First-principles data

Compound & Symmetry & Functional & Screening parameter [Å⁻¹] \\
\hline
NaZn$_{2}$GaTe$_{4}$ & I-42m, no. 121 & a fit to the RPA's screening (on r2SCAN's bands) & 1.12 \\
LiMgSb & Pnma, no. 62 & a fit to the RPA's screening (on r2SCAN's bands) & 1.09 \\
As1 Ba3 Br3 & P2/m, No. 10 & a fit to the RPA's screening (on r2SCAN's bands) & 1.15 \\
KBiTeS & R3m, no. 160 & a fit to the RPA's screening (on r2SCAN's bands) & 1.15 \\
CdZnGeSe$_{4}$ & I-4, no. 82 & a fit to the RPA's screening (on r2SCAN's bands) & 1.21 \\
delafossite SmCuO$_{2}$ & - & a fit to the RPA's screening (on r2SCAN's bands) & 1.29 \\
ordered Rb$_{0.5}$K$_{0.5}$Te & P6$_{3}$/mmc, no. 194 & a fit to the RPA's screening (on r2SCAN's bands) & 1.07 \\
CaMgZnN$_{2}$ & P3m1, no. 156 & a fit to the RPA's screening (on r2SCAN's bands) & 1.36 \\